Computed values

BeAl2SiAs4 (I-42m) by WC → computed VBM–CBM gap 1.08 eV
ScSnSbTe4 (R3m) by HSE → computed VBM–CBM gap 0.60 eV